Computed values

Calculations on interstitial P in VSi2 [P6222] (under 1 bar each of PH3 and H2, if no compound forms) with r2SCAN (remark: not checked against measurements) yield a common logarithm of the equilibrium P-to-host atom ratio in solid solution at 100 °C of -53.8, a common logarithm of the equilibrium P-to-host atom ratio in solid solution at 400 °C of -29.9 and a common logarithm of the equilibrium P-to-host atom ratio in solid solution at 800 °C of -18.6. Calculations on a surface Si atom (bonded to N and 2 Si, and to C of the adsorbate; 1.5 Å below the adsorbate-free surface's top heavy atom) beside reacted C2H4 (inserted into a surface Si-Si bond) on Si(100)-(2×1):H,NH$_{2}$ with one of each on every dimer and all NH$_{2}$ along the same edge of the row (0.85 nm⁻² coverage) with r2SCAN ΔSCF on r2SCAN+rVV10 geometries (remark: other products may be lower) yield a Si 2p3/2 core ionization energy (relative to the vacuum level of the surface with no adsorbate, calibrated using one experimental peak) of 104.10 eV, a Si 2p3/2 binding energy shift relative to the substrate peak of 0.85 eV, an initial-state contribution to the Si 2p3/2 core-level shift relative to the substrate peak of 0.29 eV and a ΔBE_final(Si 2p3/2) vs. substrate peak of 0.56 eV. With PBEsol ΔSCF on r2SCAN+rVV10 geometries, we obtain for a Si atom (in H2ISi; bonded to 2 H and I, and to F of the surface) of reacted SiH2I2 (split into FH2ISi (with F from the slab, with no bond to the surface) and I (on Ti)) on fluorinated anatase TiO$_{2}$(101) slab with F densities of 5.2 nm⁻² (terminal) and 5.2 nm⁻² (bridging) (0.86 nm⁻² coverage) (remark: not checked against measurements; other products may be lower) an E$_{B}$(Si 2p3/2) − E$_{B}$(Si 2p3/2, Si bonded to 2 H and 2 I in SiH$_{2}$I$_{2}$ gas) of -0.04 eV. With HSE06, we obtain for an O vacancy with added H near the interface of orthorhombic Hf0.5Zr0.5O2(100) on amorphous SiO2 (5.9 Å into the orthorhombic Hf0.5Zr0.5O2 from interface 1) (remark: one site in one model; the passivant doesn't stay bonded at the defect; a nearby site is lower; a lower state of another sort isn't counted; its depth differs with its charge; not checked against measurements) a binding energy (positive if bound) relative to a free H atom (Fermi level at the VBM of orthorhombic Hf0.5Zr0.5O2) of 4.86 eV.